Simulation summary

Task: estimate the r2SCAN+rVV10 result for the reaction N-H* + MoCl5 → N-MoCl4* + HCl at a full inhibitor layer of CF3COOH (bound by CF3COOH + NH2* → C2O2F3* + NH3; 3.4 per nm²) on amorphous Si3N4 with 4.3 NH2 and 4.3 NH per nm² (1.16 nm² cell) (remark: not checked against measurements; its edge-sharing tetrahedra may be unusually reactive; one patch of a glass that a learned potential made; the slab has a lower form).
Answer: transition-state energy (relative to the separated reactants) 1.35 eV, activation barrier (from the adsorbed state) 2.05 eV, shift of the transition-state energy by the inhibitor (inhibited less uninhibited surface, each at its best site) 2.35 eV, reaction energy (from the separated reactants to the adsorbed products) -0.38 eV and reaction energy (from the separated reactants to the separated products) -0.15 eV

Q: What does optB88-vdW//r2SCAN+rVV10 give for the reaction O-H* + MoO2Cl2 → O-MoO2Cl* + HCl at a full inhibitor layer of ethanol (bound by EtOH + OH* → C2H5O* + H2O; 3.4 per nm²), less one molecule per cell, on amorphous SiO2 with 4.1 OH per nm² (1.45 nm² cell) (remark: not checked against measurements; one patch of a glass that a learned potential made; the slab has a lower form)?
A: The transition-state energy (relative to the separated reactants) is -0.04 eV, the activation barrier (from the adsorbed state) is 0.69 eV, the reaction energy (from the separated reactants to the adsorbed products) is -0.59 eV and the reaction energy (from the separated reactants to the separated products) is -0.11 eV.

Task: estimate the rev-vdW-DF2//r2SCAN+rVV10 result for the reaction [C4H9N]H* + HfCl4 → [C4H9N]HfCl3* + HCl at a full inhibitor layer of butylamine (bound by BuNH2 → C4H10N* + ½ H2; 6.1 per nm²) on bare (110) face of tungsten (1.48 nm² cell) (remark: not checked against measurements; from a constrained structure, not a true saddle).
Answer: transition-state energy (relative to the separated reactants) 4.24 eV and activation barrier (from the adsorbed state) 4.54 eV

Q: What does r2SCAN+rVV10 give for the reaction O-H* + HfCp(NMe2)3 → O-Hf(C5H5)(NMe2)2* + HNMe2 (HfCp(NMe2)3 = (cyclopentadienyl)tris(dimethylamido)hafnium) at a full inhibitor layer of ethanol (bound by EtOH + OH* → C2H5O* + H2O; 5.9 per nm²), less one molecule per cell, on a-HfO₂ slab with 6.7 surface OH per nm² (1.19 nm² cell) (remark: not checked against measurements; one patch of a glass that a learned potential made)?
A: The transition-state energy (relative to the separated reactants) is 1.23 eV, the activation barrier (from the adsorbed state) is 2.16 eV, the shift of the transition-state energy by the inhibitor (inhibited less uninhibited surface, each at its best site) is 2.96 eV, the reaction energy (from the separated reactants to the adsorbed products) is 1.20 eV and the reaction energy (from the separated reactants to the separated products) is 0.19 eV.

Q: What does optB88-vdW//r2SCAN+rVV10 give for the reaction [O]* + Mo(CO)6 → [O]Mo(CO)5* + CO at a full inhibitor layer of butanoic acid (bound by nPrCOOH → C4H7O* + O* + ½ H2; 3.9 per nm²) on bare (110) face of molybdenum (1.54 nm² cell) (remark: not checked against measurements; an unconfirmed saddle)?
A: The transition-state energy (relative to the separated reactants) is 1.34 eV and the activation barrier (from the adsorbed state) is 1.96 eV.

Q: What does PBE0-D3(BJ) on r2SCAN+rVV10 geometries give for the reaction Si-O + HF → Si-F + H-O of one molecule with one Si-O bond in SiOₓ (amorphous, x = 1.75, cell formula Si₄₀O₇₀) (at one 1.65 Å bond picked for a low transition state, with the attacked Si bonded to 3 O and 1 Si, and the leaving O to 2 Si at an angle of 135° to the bond) (remark: barely checked against measurements; the glass is a bond-switching model; probably about 0.2 eV too low, to judge by coupled cluster on molecules)?
A: The transition-state energy (relative to the free gas and the empty glass) is 0.31 eV and the activation barrier (from the molecule's lowest state beside the bond) is 0.69 eV.

Q: What does r2SCAN+rVV10 give for the reaction [C5H7O2]* + Ru(tmm)(CO)3 → [C5H7O2]Ru(tmm)(CO)2* + CO (Ru(tmm)(CO)3 = tricarbonyl(trimethylenemethane)ruthenium) at a full inhibitor layer of acetylacetone (enol) (bound by Hacac + OH* → C5H7O2* + H2O; 3.6 per nm²) on a-Al₂O₃ slab with 7.2 surface OH per nm² (1.11 nm² cell) (remark: not checked against measurements; an unconfirmed saddle; one patch of a glass that a learned potential made; the slab has a lower form)?
A: The transition-state energy (relative to the separated reactants) is 1.29 eV and the activation barrier (from the adsorbed state) is 1.86 eV.

Q: What does optB88-vdW//r2SCAN+rVV10 give for the reaction Ru(EtCp)2 → C14H17Ru* + H* (by C-H scission; Ru(EtCp)2 = bis(ethylcyclopentadienyl)ruthenium) at a full inhibitor layer of 1,2,4-triazole (bound by triazole → C2H3N3*; 3.8 per nm²) on bare (0001) face of ruthenium (1.57 nm² cell) (remark: not checked against measurements; an unconfirmed saddle; the inhibitors move aside, over an unknown barrier)?
A: The transition-state energy (relative to the separated reactants) is 0.26 eV, the activation barrier (from the adsorbed state) is 1.22 eV and the shift of the transition-state energy by the inhibitor (inhibited less uninhibited surface, each at its best site) is 1.93 eV.